{"compound": "amorphous InGaZnO4 of low density (5.24 g/cm³)", "system": "O atom (bonded to 1 In, 1 Ga and 2 Zn; 2.96 Å from the defect) at interstitial H (charge -1; as a hydroxyl; nearest metals Zn at 2.5 Å, In at 2.7 Å, Zn at 2.7 Å, Ga at 3.0 Å and Zn at 3.2 Å)", "method": "r²SCAN", "remark": "not checked against measurements; a learned potential made the glass; metals trap two of the electrons, and in HSE06 such forms are almost never as stable as charge +1; includes a lasting rearrangement of the glass; without the cell's charged background, about 0.2 eV higher per unit of positive charge; with the core hole its sign may differ", "O 1s BE shift (initial state only) vs. mean O BE of the defect-free film [eV]": 0.33, "initial-state O 1s core-level binding energy shift relative to the same atom in the defect-free structure [eV]": -0.17}